PBEsol ΔSCF on r2SCAN+rVV10 geometries gives a surface O atom (bonded to 3 Hf; 3.9 Å below the adsorbate-free surface's top heavy atom) beside intact adsorbed TaCl5 on amorphous HfO2 with 6.7 OH per nm² (coverage 0.84 per nm²) (remark: its lab check passed, but had no case like this; one small patch, and a learned potential made the glass; a bond of the surface opens) an O 1s core-level binding energy (CLBE, from the surface's pre-adsorption vacuum level, aligned to one measured peak) of 534.35 eV and an O 1s binding energy shift relative to the substrate peak of -0.17 eV.
HSE06 ΔSCF on r2SCAN+rVV10 geometries predicts that a surface O atom (bonded to 2 Si, and to Zr of the adsorbate; 1.3 Å below the adsorbate-free surface's top heavy atom) beside intact adsorbed ZrBr4 on hydroxylated α-cristobalite SiO$_2$(101) (single silanols, 4.9 OH/nm²) (0.61 nm⁻² coverage) (remark: its lab check passed, but had no case like this) has an O 1s core-level binding energy (CLBE, from the surface's pre-adsorption vacuum level, aligned to one measured peak) of 538.83 eV and an O 1s binding energy shift relative to the substrate peak of 0.88 eV.